DFT results

Fe6Ge3LiSi in R3m, No. 160 | DFT (PBEsol) (remark: doubtful: it includes the strain energy of another functional's geometry) | heat of formation -0.24 eV/atom
SnTe in P6_3/mmc, No. 194 | MACE-MPA-0 (machine-learned potential) (remark: doubtful: it includes the strain energy of another functional's geometry) | heat of formation -0.17 eV/atom; vs measured: SnTe (cubic, Fm-3m): formation enthalpy -61 kJ/mol
BGaP2 in P-4m2, No. 115 | PET-OMAD-S (machine-learned potential) | heat of formation -0.22 eV/atom
In2PSb in P-4m2, P-4m2 order with 50% unlike pairs | PBE+D3 (remark: doubtful: it includes the strain energy of another functional's geometry) | heat of formation -0.12 eV/atom
LaNaO6Zr2 in Fm-3m, No. 225 | r2SCAN meta-GGA | heat of formation -3.39 eV/atom
Pd2Pt3 in R-3m, No. 166 | DFT (PBE) | heat of formation -0.03 eV/atom
ordered Hf0.25Zr0.25Ti0.5O2 in C222, No. 21 | SevenNet-l3i5+D3(BJ) (machine-learned potential) | heat of formation -3.24 eV/atom
Al3Cu3Ru2 in P-6m2, No. 187 | SevenNet-l3i5 (machine-learned potential) | heat of formation -0.16 eV/atom
CdMg4O6Zn in P-3m1, No. 164 | DFT (PBEsol) | heat of formation -2.27 eV/atom
NiPtRu2Si4 in Pm, No. 6 | SCAN (remark: doubtful: it includes the strain energy of another functional's geometry) | heat of formation -0.65 eV/atom
Cd2O3SZn2 in P4/mmm, No. 123 | DFT (PBE) | heat of formation -1.04 eV/atom
CLi6Se in P-6m2, No. 187 | DFT (PBEsol) | heat of formation -0.24 eV/atom